Simulation summary

r2SCAN meta-GGA predicts that Zn₃HgS₃Se (Amm2, no. 38) has a CBM effective mass of 0.14 m₀.

DFT (PBEsol) predicts that Zn₂HfO₄ (Pbam, no. 55) has a CBM effective mass of 0.30 m₀.

PBEsol+D3(BJ) predicts that RbNaMg₂Sb₂ (P4mm, no. 99) (remark: doubtful) has a CBM effective mass of 0.41 m₀.

r²SCAN+D3(BJ)-ATM+SOC gives NaLi₂Ag₃C₆ (R32, no. 155) a CBM effective mass of 0.37 m₀.

HLE17 gives Al₂S₂Te (C2/m, no. 12) a CBM effective mass of 0.81 m₀.

rVV10 predicts that Lu₂H₂ClI₃ (P3m1, no. 156) (remark: doubtful) has a CBM effective mass of 0.81 m₀.

HSE06 hybrid DFT gives LiRuAs₂O₆ (R3, no. 146) (remark: not the ground state; doubtful) a CBM effective mass of 1.70 m₀.

DFT-LDA predicts that ordered Sr₀.₇₅Ba₀.₂₅S (Cmmm, no. 65) (remark: doubtful) has a CBM effective mass of 0.38 m₀.

HSE12s predicts that Ba3SrZn2P2Sb2 (Pm) has a CBM effective mass of 0.54 m₀.

HLE16 predicts that Cd₂Zn₂STe₃ (P3m1, no. 156) has a CBM effective mass of 0.20 m₀.

DFT-LDA gives Cs₂SiH₆ (Fm-3m, no. 225) a CBM effective mass of 0.41 m₀.

DFT (PBEsol) predicts that Cs₂AgTaSe₄ (Fddd, no. 70) (remark: doubtful) has a CBM effective mass of 2.48 m₀.

r2SCAN meta-GGA gives Sr₂YAuO₆ (Fm-3m, no. 225) (remark: doubtful) a CBM effective mass of 0.48 m₀.

DFT (PBEsol) predicts that Cs2TeCl4I2 (I4/m) has a CBM effective mass of 0.36 m₀.

r2SCAN meta-GGA predicts that Ga₂Al₂As₃Sb (Amm2, no. 38) has a CBM effective mass of 0.09 m₀.

HSE06 hybrid DFT gives ordered SnS₁.₇₅Te₀.₂₅ (R3m, no. 160) a CBM effective mass of 0.37 m₀.

vdW-DF-C09 predicts that Zn₃Sn₂SiP₆ (C2, no. 5) has a CBM effective mass of 0.18 m₀.

DFT-LDA predicts that PbGe₄SSe₄ (R3m, no. 160) (remark: doubtful: the gap is so narrow that the bands may be inverted) has a CBM effective mass of 0.12 m₀.

rVV10 gives ZnSbO2F (P21/m) a CBM effective mass of 0.70 m₀.

PBEsol+D3 predicts that ZnInGaSe₄ (I-4, no. 82) has a CBM effective mass of 0.11 m₀.

DFT (PBEsol) gives NaGeP (P3m1, no. 156) a CBM effective mass of 0.25 m₀.

DFT (PBEsol) gives Sc4Al3N7 (R3m) (remark: doubtful: the gap is so narrow that the bands may be inverted) a CBM effective mass of 0.34 m₀.

r²SCAN+D3(BJ) predicts that Po₃TeSe₈ (P2/m, no. 10) has a CBM effective mass of 0.11 m₀.

DFT-LDA gives BaIn₂SnO₆ (R3, no. 146) a CBM effective mass of 0.20 m₀.

HSE06 hybrid DFT gives In5Al2P7 (R3m) a CBM effective mass of 0.12 m₀.

TM gives K₂PtTe₂ (Cmc2₁, no. 36) a CBM effective mass of 0.50 m₀.

DFT (PBEsol) predicts that CrCdInF₆ (P312, no. 149) has a CBM effective mass of 1.54 m₀.

mTASK gives Cd₂Mg₅Se₇ (R3m, no. 160) a CBM effective mass of 0.27 m₀.

r2SCAN meta-GGA predicts that Sr₂ZnNBi (P2₁/m, no. 11) (remark: doubtful) has a CBM effective mass of 0.64 m₀.

r²SCAN+D4 predicts that K₂CdThTeS₃ (Pm, no. 6) has a CBM effective mass of 0.62 m₀.

r2SCAN meta-GGA gives SrLaSbS (R3m, no. 160) a CBM effective mass of 0.31 m₀.

DFT (PBEsol) predicts that Y₂NbVO₈ (I-4, no. 82) (remark: doubtful) has a CBM effective mass of 3.00 m₀.